{"compound": "500 °C-annealed ZnTe with a MgTe content of 34% and sodium doping of 10^20.7 cm⁻³ (growth conditions: 1000 °C, anion share 1, 10^−1 bar hydrogen)", "method": "VASP (PBEsol with hybrid band edges)", "acceptor level [eV]": 0.104}